Simulation summary

At the N12 level, a neutral Pt vacancy (V_{Pt}) (11-fold site) in CrPt5P (chromium platinum phosphide) (P4/mmm, tetragonal) (relative to the pure elements, supercell of 28 atoms) (remark: doubtful: it includes the strain energy of another functional's geometry) shows a defect formation enthalpy ΔHf of 1.47 eV.

At the r2SCAN+rVV10 level, a neutral Fe vacancy (V_{Fe}) in Ba3RuFe2O9 (barium ruthenium iron oxide) (P-3m1, trigonal) (relative to the pure elements, supercell of 30 atoms) shows a defect formation enthalpy ΔHf of 4.62 eV.

At the r2SCAN-L level, a neutral native Cu interstitial (Cu_{i}) in CuCo2Te4 (copper cobalt telluride) (I41/amd, tetragonal) (relative to the pure elements, supercell of 28 atoms) (remark: doubtful: it includes the strain energy of another functional's geometry) shows a defect formation enthalpy ΔHf of 0.94 eV.

According to HSE06 hybrid DFT, a neutral S-on-Se antisite in YAgSSe (Cmm2) (32-atom cell, from the pure elements) (remark: doubtful: it includes the strain energy of another functional's geometry) has a defect formation enthalpy ΔHf of -0.14 eV.